DFT (r2SCAN) predicts that an added Ge atom in ZrC in Fm-3m (having taken the site of one C, which it pushed off) has a Bader charge on Ge of -0.89 e, a magnetic moment on the Ge atom of 0 Bohr magnetons, an Ω_rel of 20.0 Å^3, a d_min(Ge-C) of 2.12 Å and a d_min(Ge-Zr) of 2.54 Å.
DFT (r2SCAN) predicts that a complex of an As substitutional and a single vacancy in germanium (Ge) (at the measured lattice, charge -1) (remark: the ground state's spin is unsure) has a Bader charge of one Ge atom 2.6 Å from the defect center of 0.04 e, a Ge Bader charge averaged over 2 atoms located 2.7 Å from the center of the defect of 0.08 e, a Ge Bader charge averaged over 3 atoms located 3.1 Å from the center of the defect of 0.09 e, a Ge Bader charge averaged over 2 atoms located 3.9 Å from the center of the defect of 0.01 e, a Ge Bader charge averaged over 6 atoms located 4.1 Å from the center of the defect of -0.02 e and a Ge Bader charge averaged over 2 atoms located 4.9 Å from the center of the defect of -0.03 e.